DFT results

Compound  Symmetry  System  Theory  Remark  Result
Sr4SbNTe  Cmcm  holes  r2SCAN with spin–orbit coupling  The undoped crystal's own electrons and holes change the coefficient by 10 μV/K or more up to 10¹⁹ per cm³ at 900 K, and the second set's often at heavier doping and lower temperature too. Those values hang on the gap, and on giving electrons and holes the same relaxation time. r2SCAN usually makes a gap too narrow. HSE06 gives these bands a gap of 1.09 eV  Seebeck coefficient at 900 K and a carrier concentration of 1e+18 cm⁻³ 195 uV/K; Seebeck coefficient at 900 K and a carrier concentration of 1e+19 cm⁻³ 442 uV/K; Seebeck coefficient at 900 K and a carrier concentration of 1e+20 cm⁻³ 264 uV/K; Seebeck coefficient at 900 K and a carrier concentration of 1e+21 cm⁻³ 107 uV/K
Sr3AlSb3  Cmce, no. 64  -  r2SCAN+rVV10  -  average on-site force constant of Sr 56 N/m; average on-site force constant of Al 122 N/m; average on-site force constant of Sb 85 N/m
Be2TeSe  P-4m2, no. 115  at 600 K  r²SCAN  -  frequency at which the normalised accumulated lattice thermal conductivity reaches 50% 82 cm-1; frequency at which the normalised accumulated lattice thermal conductivity reaches 90% 148 cm-1
PbTi2O5  Pmmn, no. 59  -  r²SCAN  -  Δa/a0 in percent at a ΔV/V0 of 1% -0.14; Δb/b (%) per 1% ΔV/V 0.07; relative change in cell parameter c (%) for a relative volume change of 1% 1.06
Ca2GaGeN  P21/m, no. 11  -  r²SCAN  -  Ge a-axis RMS displacement at 298 K 0.090 Å; b-axis RMS displacement of Ge at 298 K 0.079 Å; Ge c-axis RMS displacement at 298 K 0.115 Å; N a-axis RMS displacement at 298 K 0.082 Å; b-axis RMS displacement of N at 298 K 0.099 Å; N c-axis RMS displacement at 298 K 0.104 Å
CsLuCdTe3  Cmcm  -  r2SCAN with spin–orbit coupling  -  σ/τ at zero doping and T = 900 K 0.00030 ×10¹⁸ per Ω m s
MgCdTe2  P3m1, no. 156  -  r2SCAN with spin–orbit coupling  The undoped crystal's own electrons and holes change the coefficient by 10 μV/K or more up to 10¹⁸ per cm³ at 900 K, and the second set's often at heavier doping and lower temperature too. Those values hang on the gap, and on giving electrons and holes the same relaxation time. r2SCAN usually makes a gap too narrow. HSE06 gives these bands a gap of 1.52 eV  intrinsic charge-carrier density (ni, 600 K) 3.8e+14 cm^-3; intrinsic charge-carrier density (ni, 900 K) 4.7e+16 cm^-3
Ga2V4O9  C2/c, no. 15  -  r2SCAN+U  -  Ga root mean square displacement (1D RMSD) at 298 K 0.062 Å; V root mean square displacement (1D RMSD) at 298 K 0.059 Å; O root mean square displacement (1D RMSD) at 298 K 0.069 Å
RuOCl2  Immm, no. 71  -  r2SCAN+rVV10  -  pressure coefficient of the highest-frequency mode 13.2 cm-1/GPa; Gruneisen parameter of the highest phonon mode 0.56; min. Grüneisen γ (modes ≥ 50 cm-1) 0.02; K0 29 GPa
Sr2AlSiP  P21/m, no. 11  -  r2SCAN with spin–orbit coupling  The undoped crystal's own electrons and holes change the coefficient by 10 μV/K or more up to 10¹⁸ per cm³ at 600 K and up to 10¹⁹ at 900 K, and the second set's often at heavier doping and lower temperature too. Those values hang on the gap, and on giving electrons and holes the same relaxation time. r2SCAN usually makes a gap too narrow. HSE06 gives these bands a gap of 0.73 eV  electrical conductivity divided by relaxation time (undoped, third-best conducting axis, 300 K) 0.00019 ×10¹⁸ per Ω m s; electrical conductivity divided by relaxation time (undoped, third-best conducting axis, 600 K) 0.036 ×10¹⁸ per Ω m s; electrical conductivity divided by relaxation time (undoped, third-best conducting axis, 900 K) 0.24 ×10¹⁸ per Ω m s
SrZnB2O5  C2  at 600 K  r²SCAN  -  κph ∥ a 2.2 W/(m K); κph ∥ b 1.6 W/(m K); lattice part of the thermal conductivity along c 1.2 W/(m K)
AgAlGeSe4  I-4, no. 82  at 600 K  r2SCAN+rVV10  -  lattice thermal conductivity κL 1.1 W/(m K); lattice contribution to thermal conductivity in the isotopically pure limit 1.1 W/(m K); lattice thermal conductivity of a polycrystal with 100 nm grains 0.78 W/(m K); lattice contribution to the thermal diffusivity 0.65 mm²/s; volumetric specific heat at constant volume 1.64 MJ/(m³ K); heat-capacity-weighted anharmonic phonon linewidth as a percentage of frequency 4.6
AgAlSiTe4  I-4  -  r2SCAN+rVV10 and r2SCAN  -  C16 0.3 GPa
ScSbTe3  Pnma, no. 62  at 300 K  r2SCAN+rVV10  -  κL ∥ a (within one 100 nm grain) 0.53 W/(m K); single-grain lattice thermal conductivity κl (b axis, 100 nm grain) 1.7 W/(m K); c-axis κph within one 100 nm crystallite 0.29 W/(m K)
InAlSeS2  Cmc21, no. 36  at 600 K  r2SCAN+rVV10  -  upper cut-off frequency enclosing 50% of the integrated spectral thermal conductivity κ(ω) for 100 nm grains 49 cm-1; upper cut-off frequency enclosing 90% of the integrated spectral thermal conductivity κ(ω) for 100 nm grains 141 cm-1
CsY(SeO3)Cl2  P21/c  -  r2SCAN+rVV10  without LO-TO splitting  maximum zone-center phonon frequency (no LO-TO splitting) 866 cm-1